Computed values

Within r²SCAN, a (0 0 1)-oriented surface of Nd5Ga3 (space group I4/mcm) (Ga termination above 2 Nd) is found to have a work function Φ of 4.02 eV.
Within r²SCAN, a (1 0 0)-oriented surface of NiIr3O6 (space group P2/m) (O termination above O and NiIr) is found to have a work function Φ of 6.75 eV.